orthorhombic NaCeTi2O6 [Pmn2_1] by r2SCAN+U -> mean atoms-in-molecules (AIM) basin volume for Na 8.0 Å³, mean atoms-in-molecules (AIM) basin volume for Ce 16.5 Å³, mean atoms-in-molecules (AIM) basin volume for Ti 6.7 Å³, mean atoms-in-molecules (AIM) basin volume for O 12.7 Å³